Simulation summary

Crystal	Symmetry	Theory	Remark	Excess enthalpy over a mechanical mixture of P4/nmm LiBeP and P4/nmm AgBeP [meV per atom]
lithium silver beryllium phosphide (Li3AgBe4P4)	I4mm, No. 107	optB88-vdW	doubtful: it includes the strain energy of another functional's geometry	-0.315